Calculated properties

Li2ZnSn (F-43m, cubic) | sX-LDA | density of states within about 0.2 eV of the Fermi level 0.079 states/eV per atom
TiMoGe2Si2 (F222, orthorhombic) | hybrid DFT (HSE06) | density of states within about 0.2 eV of the Fermi level 0.212 states/eV per atom | shear modulus (Hill average) 120.4 GPa | Young's modulus (Hill average) 290.3 GPa | Poisson's ratio (Hill average) 0.205 | longitudinal speed of sound in a polycrystal 7.000 km/s | transverse speed of sound in a polycrystal 4.261 km/s
Sc3RuGa3Ge2 (P-62m, hexagonal) | OFR2 | density of states within about 0.2 eV of the Fermi level 0.266 states/eV per atom
Pd2Pt2Al (I4/mmm, tetragonal), under uniaxial strain of +3% in the [100] direction | MS-PBEl | density of states within about 0.2 eV of the Fermi level 1.010 states/eV per atom
CrIr2Te4 (C2/m, monoclinic) | v2-sregTM | density of states within about 0.2 eV of the Fermi level 0.400 states/eV per atom | spin polarisation near the Fermi level 60.43 % | largest spin moment on one atom 3.398 μB
Y4O3 (I4/mmm, tetragonal) | hybrid DFT (HSE06) | density of states within about 0.2 eV of the Fermi level 0.413 states/eV per atom
Ce2Ru2Al2C (C2/m) | r²SCAN+SOC | density of states within about 0.2 eV of the Fermi level 1.371 states/eV per atom | largest spin moment on one atom 0.683 μB | largest orbital moment on one atom, in size 0.248 μB
hexagonal molybdenum phosphide, biaxially strained by +1% in the (11-20) plane | PBEsol+SOC | density of states within about 0.2 eV of the Fermi level 0.391 states/eV per atom | mean Fermi velocity 6.201 10⁵ m/s | energy relative to the unstrained cell 4.292 meV/atom | mean in-plane stress, positive in tension 4.756 GPa
AlB2-type tantalum diboride | hybrid DFT (HSE06) | density of states within about 0.2 eV of the Fermi level 0.274 states/eV per atom | mean Fermi velocity 10.56 10⁵ m/s
Ti3Mo2Al (P4/mmm, tetragonal) | WC | density of states within about 0.2 eV of the Fermi level 1.030 states/eV per atom
IrSn2 (Fm-3m, cubic), biaxially strained by +0.75% in the (110) plane | HSE12s | density of states within about 0.2 eV of the Fermi level 0.354 states/eV per atom | mean Fermi velocity 8.721 10⁵ m/s
La6Pt2Au (P-31m, trigonal) | LDA (VWN) | density of states within about 0.2 eV of the Fermi level 1.506 states/eV per atom